ZnW3 [Pm-3n], with the lattice vectors of Nb3Zn by PBEsol → electronic density of states near the Fermi level (within about 0.2 eV) 0.441 states/eV per atom
Cd2ZnSTe2 [C222] by PBEsol → atomic volume 25.6 Å³/atom
B2 BaTe by DD-RSH-CAM → calculated band-gap energy 1.57 eV
Pd2Si [P-62m] by HSE06 (remark: without LO-TO splitting) → maximum zone-center phonon frequency (no LO-TO splitting) 356 cm^-1